DFT results

a-SiO2 (4.1 OH/nm²), reaction [C2H3O2]* + CoCp(CO)2 → [C2H3O2]Co(C5H5)(CO)* + CO (CoCp(CO)2 = dicarbonyl(cyclopentadienyl)cobalt) at a full inhibitor layer of acetic acid (bound by AcOH + OH* → C2H3O2* + H2O; 3.4 per nm²), 10 Pa gas pressure, 1.45 nm² cell by transition-state theory on ωB97M-V//r2SCAN+rVV10 (remark: not checked against measurements; one patch of a glass that a learned potential made; the slab has a lower form; with estimated vibrations) -> E_a,des of the gaseous product at 250 °C (Arrhenius) 0.20 eV, 250 °C desorption rate constant of the gaseous product, as log10(k/s⁻¹) 12.9